DD-RSH-CAM run on MgO (magnesium oxide), K interstitial finished: distance from the K atom to its nearest neighbour, Mg (charge +1) = 2.15 Å